Calculated properties

yttrium dicarbide/SiGe(110)
functional: r²SCAN
interface energy: 0.01 J/m²

AuSn on AlN(000-1)
functional: r²SCAN
interface energy: 1.70 J/m²

Ca5Si3/silicon(001), with interfacial Pt
functional: r²SCAN
interface energy: -0.03 J/m²

TiPt3 on 6H-SiC(0001)
functional: r²SCAN
interface energy: 0.94 J/m²

Ti2AlN/Cd2SeTe(001)
functional: r²SCAN
interface energy: -0.81 J/m²

VNi2 on AlN(10-10)
functional: r²SCAN
interface energy: 2.82 J/m²

Ru2B3 on Ga2AsSb(001)
functional: r²SCAN
interface energy: 1.17 J/m²

ScNi2/AlGaN2(10-10)
functional: r²SCAN
interface energy: 0.24 J/m²

Er3Si5 on Si(110), with segregated Au
functional: r²SCAN
interface energy: 0.22 J/m²

rhenium monosilicide/H-terminated diamond(001)
functional: r²SCAN
interface energy: 2.52 J/m²

PtSb on ZnO(0001)
functional: r²SCAN
interface energy: 1.19 J/m²

Hf2Au/indium phosphide (001)
functional: r²SCAN
interface energy: -0.31 J/m²